Formula & Space group & System & Theory & Result & expt. \\
\hline
rutile VO$_{2}$ & - & (101) surface, 9.5 Å thin film & r²SCAN & work function 5.15 eV & VO2 (P21/c): work function = 4.81 eV \\
trigonal InAl$_{2}$NAs$_{2}$ & P3m1 & (11$\bar{2}$0) surface, 3.9 Å thin film & TASK & IP 5.48 eV & - \\